{"formula": "NaSbHf2O6", "sg": "I-42m", "xc": "PET-OMat-S (machine-learned potential)", "remark": "without LO-TO splitting", "highest-frequency Γ mode without LO–TO splitting [cm⁻¹]": 805}
{"formula": "MoWS4", "case": "2D sheet, biaxial in-plane strain ε = -1%", "xc": "GFN1-xTB (tight binding)", "strain energy Es [meV per atom]": 2.362, "mean in-plane 2D stress (positive = tensile) [N/m]": -1.281}